formula; functional; energy relative to the starting structure [eV]
bulk Si + 2 O (config. 762746); PBEsol; -0.39